crystal  space group  method  result
MgCdSe2  Pmn21  r²SCAN+rVV10  Mg–Se nearest-neighbor distance 2.56 angstrom; Cd–Se nearest-neighbor distance 2.59 angstrom
O₂Si  C2/m, #12  r²SCAN  n(Si 3p) per atom summed over filled states 0.9; centroid of the occupied Si 3p PDOS (E_VBM = 0) -4.50 eV; n(O 2p) per atom summed over filled states 5.2; centroid of the occupied O 2p PDOS (E_VBM = 0) -2.64 eV
Pd₇Sc  Fm3̄m, #225  r²SCAN  color coordinate L* 80; CIELAB a* 1; color parameter b* 1; chroma in the CIE L*a*b* colour space 1
AlSnV₄  P4/mmm, #123  r²SCAN  ε2^inter(0.5 eV) 12; ε2^inter(0.75 eV) 17; ε2^inter(1 eV) 14; ε2^inter(1.25 eV) 15; ε2^inter(1.5 eV) 24; ε2^inter(2 eV) 24